Computed values

* gaseous InCl3(CO), name: carbonyltrichloroindium: B2GP-PLYP-D3(BJ)//ωB97X-D3(BJ) (remark: not checked against measurements) adiabatic electron affinity (the anion is in loosely held pieces) 2.11 eV, anion vertical detachment energy (the anion is in loosely held pieces) 3.46 eV
* gaseous CuCp(CO), name: carbonyl(cyclopentadienyl)copper: CCSD(T)//ωB97X-D3(BJ) (remark: not checked against measurements; the ion is at best metastable) adiabatic electron affinity -0.36 eV, anion vertical detachment energy 0.68 eV
* gaseous HfCl4(NCMe), name: (acetonitrile)tetrachlorohafnium: r2SCAN-D4//ωB97X-D3(BJ) (remark: not checked against measurements; the ion may have a lower form) adiabatic electron affinity (the anion is rearranged) 1.42 eV
* gaseous W(CO)5(NH3), name: amminepentacarbonyltungsten: B2GP-PLYP-D3(BJ)//ωB97X-D3(BJ) (remark: not checked against measurements; another form is lower in this method) adiabatic electron affinity (the anion is in loosely held pieces) 0.82 eV, anion vertical detachment energy (the anion is in loosely held pieces) 2.24 eV
* gaseous Co(SMe2), name: (dimethyl sulfide)cobalt: ωB97M-V//ωB97X-D3(BJ) (remark: not checked against measurements; a ground state's spin is unsure) adiabatic electron affinity (the anion is rearranged) 1.77 eV
* gaseous La(iPr-fmd), name: (N,N'-diisopropylformamidinato)lanthanum: r2SCAN-D4//ωB97X-D3(BJ) (remark: not checked against measurements; a ground state's spin is unsure; this method's vertical and adiabatic electronic energies are in an impossible order, so at least one is poor) adiabatic electron affinity 0.71 eV
* gaseous Cr(O)H(NMe2), name: (dimethylamido)hydridooxochromium: ωB97M-V//ωB97X-D3(BJ) (remark: not checked against measurements) adiabatic electron affinity 1.63 eV
* gaseous Mo(MeCp)2, name: bis(methylcyclopentadienyl)molybdenum: B2GP-PLYP-D3(BJ)//ωB97X-D3(BJ) (remark: this method's mean absolute error is over its lab check's limit) adiabatic electron affinity 0.70 eV